orthorhombic Hf₂ZnO₅ (Pnma, #62) / r²SCAN / volume: 12.6 A^3/atom
monoclinic Au₃YP₂ (P2₁/m, #11) / r2SCAN+rVV10 / volume: 18.3 A^3/atom
tetragonal Be₂Cu₅Co₃ (P4/mmm, #123) / r²SCAN / volume: 10.4 A^3/atom
tetragonal Al₆Fe₃MoSi₂ (P4/mmm, #123) / r²SCAN / volume: 13.0 A^3/atom